Computed values

When ZnAlBO4 in I-4 (at 12 GPa) is calculated with r²SCAN, the unit-cell parameter a is 4.419 Å, the c-axis lattice parameter is 6.772 Å, the density is 4.197 g/cm3, the average nearest-neighbor distance is 1.566 Å, the shortest center-to-vertex distance in the B coordination polyhedron is 1.458 Å and the first-shell B bond distance (max.) is 1.458 Å.